DFT results

When a neutral Si vacancy in Ti3Ni4Ge2Si2 in C2/m (33-atom cell) is calculated with r²SCAN, the average nearest-neighbor outward relaxation at the defect site is -0.013 Å and the largest atomic shift in the host crystal is 1.649 Å.
When titanium niobium nitride (Ti7NbN8) in R-3m is calculated with AM05, the D(E) averaged from about 0.4 eV below to about 0.4 eV above E_F is 0.424 states/eV per atom.
When Br2Cs2F2I2Ru in Fmmm is calculated with r²SCAN, the theoretical bandgap is 0.84 eV.
When a neutral La interstitial in CsLa2CuSe4 in Cmcm (32-atom cell, from the pure elements) is calculated with GGA-PBEsol (remark: doubtful), the formation enthalpy is 1.49 eV.
We ran HSE on La replacing Ba in barium platinum silicide (BaPt4Si4) in I4/m (1 in 4) and found that its D(E) averaged from about 0.4 eV below to about 0.4 eV above E_F is 0.243 states/eV per atom.
When C4Hf2MoN4Ta2Zr3 in C2/m is calculated with r²SCAN (remark: doubtful: the cell and its end members may not have kept one structure), the enthalpy of mixing ΔH_mix from the C2/m end members Zr2HfTaC2N2 and Mo2HfTaC2N2 is -26.89 meV atom⁻¹.
When Ba6Bi2K3O3Sb in C2/m is calculated with SevenNet-l3i5 (machine-learned potential), the v_t (polycrystal) is 1.735 km s⁻¹ and the elastic Debye temperature θ_D is 181.8 K.
When Pt replacing Ni (site 2 of 3) in ordered YNi2Ge1.5Si0.5 in P-4m2 (1 in 16) is calculated with GGA-PBEsol, the ΔE_sub is -0.52 eV.
When the (001) surface of Pb2O3 in P21/c (10.8 Å film) is calculated with LDA, the electron affinity χ is 5.12 eV.
When the Pd-Zn compound Pd2Zn5 in P4/mbm is calculated with r²SCAN, the D(E) averaged from about 0.4 eV below to about 0.4 eV above E_F is 0.344 states/eV per atom.
We ran r2SCAN+rVV10 on a (001)-oriented surface of zirconium cobalt silicide (Zr2CoSi2) in C2/m (8.2 Å film) and found that its WF is 3.37 eV.
When Co2PtNi in I4/mmm is calculated with MS-PBEl, the D(E) averaged from about 0.4 eV below to about 0.4 eV above E_F is 0.811 states/eV per atom, the spin polarization near the Fermi level is -55.48 % and the maximum local spin moment is 1.981 Bohr magnetons.